## gas-phase ion-pair formation e⁻ + CoCp(CO)(OH2) → CoCp(OH2)⁻ (rearranged) + CO⁺ + e⁻
B2GP-PLYP-D3(BJ)//ωB97X-D3(BJ) results
remark: not checked against measurements; a ground state's spin is unsure; spin-contaminated
0 K thermochemical limit for the reaction: 14.15 eV

## gas-phase ion-pair process e⁻ + WF$_5$(NH$_2$) → WF$_5$⁺ + NH$_2$⁻ + e⁻
CCSD(T)//ωB97X-D3(BJ) results
remark: not checked against measurements
0 K thermochemical limit for the reaction: 11.76 eV

## electron-impact fragmentation of MnBr(CO)$_3$ gas into the anion MnBr(CO)$_2$⁻ and the cation CO⁺
CCSD(T)//ωB97X-D3(BJ) results
remark: not checked against measurements; some of this molecule's thresholds have a large triples correction; a ground state's spin is unsure
0 K thermochemical limit for the reaction: 13.46 eV

## gas-phase dissociative electron attachment e⁻ + Ni(OH)(dmamp) → Ni(dmamp) + OH⁻, dmamp: 1-dimethylamino-2-methyl-2-propoxo
r²SCAN-D4//ωB97X-D3(BJ) results
remark: not checked against measurements
0 K thermochemical limit for the reaction: 2.72 eV

## the gas-phase ion-pair formation e⁻ + Zr(OMe)4(NHMe2) → Zr(OMe)4⁻ + HNMe2⁺ + e⁻
PBE0-D3(BJ)//ωB97X-D3(BJ) results
remark: not checked against measurements
0 K thermochemical limit for the reaction: 9.18 eV